HSE06 predicts that the barium strontium silver selenide BaSrAg2Se3 (Cm) has a ΔH_mix relative to Ba2Ag2Se3 (C2/m) and Sr2Ag2Se3 (C2/m) of 7.963 meV/atom.
N12 predicts that the barium strontium silver selenide BaSr3Ag4Se6 (Cm) has a ΔH_mix relative to Ba2Ag2Se3 (C2/m) and Sr2Ag2Se3 (C2/m) of -6.116 meV/atom.